DFT results

Calculations on Li-site Cd (Cd_Li) in AlLaLi2O4 (space group I-42m) (1 in 8) with DFT (r2SCAN) yield a total spin moment m_s of the cell of 1 μB and a largest atomic spin magnetic moment of 0.150 μB.
Calculations on Bi-site Se (Se_Bi) in AsBiK4Na2 (space group P-6m2) (1 in 4) with r2SCAN+D3(BJ) (remark: doubtful) yield a total spin moment m_s of the cell of 0.477 μB and a largest atomic spin magnetic moment of 0.006 μB.
Calculations on a neutral N vacancy in KC2N2I (space group C2/m) (24-atom cell) with TASK yield a total spin moment m_s of the cell of 1 μB and a largest atomic spin magnetic moment of 0.524 μB.
With DFT-PBEsol, we obtain for Ge substituting for Ta in Ba3SrTa2O9 (space group P-3m1) (1 in 4) a total spin moment m_s of the cell of 1 μB and a largest atomic spin magnetic moment of 0.217 μB.
Calculations on As substituting for C in RbAgC2 (space group P4/mmm) (1 in 16) with DFT (LDA) yield a total spin moment m_s of the cell of 1 μB and a largest atomic spin magnetic moment of 0.179 μB.
Calculations on Ru-site Nb (Nb_Ru) in CoO6RuSr3 (space group R-3c) (1 in 4) with DFT-PBEsol yield a total spin moment m_s of the cell of 17 μB and a largest atomic spin magnetic moment of 2.552 μB.
With TM, we obtain for O-site Ge (Ge_O) (2-fold site) in wolframite-type MoO4Zn (12.5% Ge) a total spin moment m_s of the cell of 2 μB and a largest atomic spin magnetic moment of 1.448 μB.
Calculations on a neutral Cl vacancy (V_Cl) in Al2ClITe2 (space group Cm) (36-atom cell) with rVV10 yield a total spin moment m_s of the cell of 1 μB and a largest atomic spin magnetic moment of 0.313 μB.
Calculations on Te-site Pd (Pd_Te) in beta-O3Te (1 in 8) with r2SCAN+SOC yield a total spin moment m_s of the cell of 1.984 μB, a largest atomic spin magnetic moment of 0.351 μB and a maximum absolute m_orb over all atomic sites of 0.101 μB.
Calculations on a neutral N vacancy (V_N) in NNp (space group Fm-3m) (32-atom cell) with HSEsol yield a total spin moment m_s of the cell of 53.74 μB and a largest atomic spin magnetic moment of 2.861 μB.
Calculations on Co substituting for Hg in zinc-blende HgSe (space group F-43m) (3.7% Co) with DFT-PBEsol (remark: doubtful: the moment doesn't fit the electron count, so bands are partly filled on this k-mesh) yield a total spin moment m_s of the cell of 2.75 μB and a largest atomic spin magnetic moment of 2.038 μB.
Calculations on O-site Br (Br_O) in LiNbO3-type MgO3Ti (space group R3c) (1 in 24) with optB88-vdW yield a total spin moment m_s of the cell of 0.999 μB and a largest atomic spin magnetic moment of 0.619 μB.
With r2SCAN+D3(BJ)-ATM, we obtain for neutral Mg on the Nb site (Mg_Nb) (6-fold site) in Mg2Nb2O7 (space group P-1) (44-atom cell) a total spin moment m_s of the cell of 3 μB and a largest atomic spin magnetic moment of 1.295 μB.
With SCAN+rVV10, we obtain for Ga substituting for Fe (15-fold site) in Fe5Si3 (space group P63/mcm) (1 in 20) (remark: doubtful) a total spin moment m_s of the cell of 32.92 μB.
With mBJ, we obtain for Mo substituting for Ge in Mg2GeO4 (space group I41/amd) (1 in 4) a total spin moment m_s of the cell of 2 μB and a largest atomic spin magnetic moment of 1.596 μB.
Calculations on a neutral S-on-Br antisite in a sheet of ZrS2Br2 (30-atom cell) with r2SCAN+D3(BJ)-ATM yield a total spin moment m_s of the cell of 1 μB and a largest atomic spin magnetic moment of 0.175 μB.